Calculated properties

When a dilute solid solution of gallium in Hf₃Si₂ (P4/mbm) is calculated with r2SCAN, the solution energy of Ga on the Hf site is 0.69 eV, the solution energy of Ga on the Hf site at saturation is 1.21 eV, the ΔV per Ga-for-Hf substitution is -5.3 Å³ and the Ga_Hf–vacancy binding energy is 0.99 eV.